Calculated properties

With r2SCAN + one-dimensional multiphonon theory with HSE06 coupling, we obtain for a P-on-Al substitution in wurtzite AlN in P63mc (net spin 1 μB at charge +1 and 0 μB at charge 0, in a metastable form at charge +1) (remark: one charge is never the lowest (negative U); depends on where the coupling is taken; such values missed their lab check badly, and real capture can be far faster) a direct multiphonon capture cross-section at 300 K (hole capture at charge 0) of 7e-18 cm².